We ran DFT (r2SCAN) on Al<sub>4</sub>Si<sub>3</sub>N<sub>8</sub> (space group No. 156) and found that its largest coupling of a longitudinal thickness vibration is 4.1 %, its largest longitudinal piezoelectric strain coefficient is 3.4 pC/N, its largest longitudinal piezoelectric stress coefficient is 1.07 C/m², its largest transverse coefficient e31,f of a clamped film is 0.65 C/m², its largest longitudinal piezoelectric voltage coefficient is 43.7 mV m/N and its largest harvesting figure e31,f²/ε is 5.5 GPa.